According to r2SCAN shifted to the HSE06 gap, Ba2YF7 (C2/c) has an energy at which direct absorption first reaches 1 per micrometre of 9.35 eV, a theoretical absorption edge offset above Eg of 0.14 eV, an energy at which direct absorption first reaches 10 per micrometre of 10.06 eV, a direct absorption coefficient at 589 nm of 0.00 per μm and an ideal solar cell efficiency for a 0.5 μm thick absorber with direct absorption only of 0.0 %.

According to r2SCAN+U, Co2Fe3Sb(PO4)6 (P1) has a magnetic moment of 0.03 μB/atom.

At the DFT-r2SCAN level, NaVCl₂F₄ (C2/m) shows a number of 3d electrons per vanadium atom in filled states of 2.8, a centroid of the occupied V 3d PDOS (E_VBM = 0) of -4.12 eV, a number of 3p electrons per chlorine atom in filled states of 5.3, a centroid of the occupied Cl 3p PDOS (E_VBM = 0) of -0.76 eV, a number of 2p electrons per fluorine atom in filled states of 5.5 and a centroid of the occupied F 2p PDOS (E_VBM = 0) of -3.35 eV.

According to r2SCAN+rVV10, cubic rubidium hexabromotellurate(IV) has a centroid of the occupied Br 4p PDOS (E_VBM = 0) of -1.78 eV.

At the DFT-r2SCAN level, the Hf-Pd-Zn compound Hf₃Pd₂Zn₃ (P-62m) shows a volume-normalised absorption cross-section of a small spherical particle in water over 400–700 nm of 16 μm²/μm³ and a volume-normalised absorption cross-section of a small spherical particle in water over 700–1350 nm of 4.6 μm²/μm³.

At the r2SCAN+rVV10 level, rubidium tin telluride (Rb₂SnTe₅) (I4/mcm) shows a number of 4p electrons per rubidium atom in filled states of 6.0, a centroid of the occupied Rb 4p PDOS (E_VBM = 0) of -11.17 eV, a number of 5s electrons per tin atom in filled states of 1.4, a centroid of the occupied Sn 5s PDOS (E_VBM = 0) of -7.73 eV, a number of 5p electrons per tin atom in filled states of 2.3 and a number of 5s electrons per tellurium atom in filled states of 1.9.

At the r2SCAN+U level, lead vanadium fluoride (Pb₂VF₈) (C2/m) shows an E_above_hull of 0.0 meV atom⁻¹, a density of 5.89 g/cc and a formation energy with SOC of -2.741 eV per atom.

At the DFT-r2SCAN level, the Sc-Pt-Zn compound ScPt₃Zn₂ (P-3m1) shows an ε2^inter(3 eV) of 8.8 and an ε2^inter(5 eV) of 9.2.

At the DFT-r2SCAN level, LiYPt2Ge2 (P-3m1) shows an average atomic basin volume of lithium from Bader analysis of 3.2 Å3, an average atomic basin volume of yttrium from Bader analysis of 15.2 Å3, an average atomic basin volume of platinum from Bader analysis of 26.0 Å3 and an average atomic basin volume of germanium from Bader analysis of 17.5 Å3.

According to DFT-HSE06, YZnPS (R-3m) has a theoretical bandgap energy of 1.77 eV.

According to DFT-r2SCAN, dysprosium iron germanide (DyFe₆Ge₆) (Cmcm) has an average atomic basin volume of dysprosium from Bader analysis of 15.0 Å3, an average atomic basin volume of iron from Bader analysis of 11.7 Å3 and an average atomic basin volume of germanium from Bader analysis of 16.6 Å3.

According to r2SCAN+U+rVV10 shifted to the HSE06 gap, magnesium cobalt bromide (MgCoBr₄) (C2/m) has a RI at 589 nm (almost normal to the bc plane) of 1.93, a principal refractive index at 589 nm (axis inclined 3° to c) of 1.97 and a refractive index along the b axis at 589 nm of 1.98.